When an In atom (bonded to 6 O; 2.54 Å from the defect) at interstitial H (charge -1; as a hydroxyl; nearest metals Zn at 2.1 Å, Ga at 2.4 Å, In at 2.5 Å, Zn at 2.6 Å and Zn at 2.7 Å) in InGaZnO4 in the amorphous state is calculated with DFT (r2SCAN) (remark: such values missed their lab check, which had only other elements; a learned potential made the glass; metals trap two of the electrons, and in HSE06 such forms are almost never as stable as charge +1; includes a lasting rearrangement of the glass), the quadrupole coupling constant C_Q of ¹¹⁵In is -260 MHz and the electric field gradient asymmetry parameter is 0.37.